single gas-phase pair of neutral B and Pb atoms, state: lowest found, energy reference: free atoms by scalar-relativistic r2SCAN (remark: not checked against measurements) => interaction energy (0.2 Å apart) 6523.5 eV, interaction energy (0.25 Å apart) 4059.8 eV, interaction energy (0.3 Å apart) 2679.2 eV, interaction energy (0.35 Å apart) 1824.6 eV, interaction energy (0.4 Å apart) 1282.9 eV, interaction energy (0.45 Å apart) 930.9 eV
single gas-phase pair of neutral Ca and Pt atoms, state: lowest found, energy reference: free atoms by scalar-relativistic LDA (remark: not checked against measurements) => interaction energy (0.3 Å apart) 8865.3 eV, interaction energy (0.35 Å apart) 5944.7 eV, interaction energy (0.4 Å apart) 4091.2 eV, interaction energy (0.45 Å apart) 2880.8 eV, interaction energy (0.5 Å apart) 2081.2 eV, interaction energy (0.6 Å apart) 1157.5 eV
an isolated pair of neutral Sr and Os atoms, lowest electronic state found, relative to the separate atoms by scalar-relativistic Hartree-Fock (remark: not checked against measurements; lacks spin-orbit coupling, which matters here) => interaction energy (1.1 Å apart) 146.4 eV, interaction energy (1.2 Å apart) 93.14 eV, interaction energy (1.3 Å apart) 59.89 eV, interaction energy (1.4 Å apart) 38.80 eV, interaction energy (1.5 Å apart) 25.39 eV, interaction energy (1.6 Å apart) 16.97 eV
single gas-phase pair of neutral Ga and Mo atoms, state: lowest found, energy reference: free atoms by scalar-relativistic Hartree-Fock (remark: not checked against measurements) => interaction energy (2.2 Å apart) 1.338 eV, interaction energy (2.4 Å apart) 0.453 eV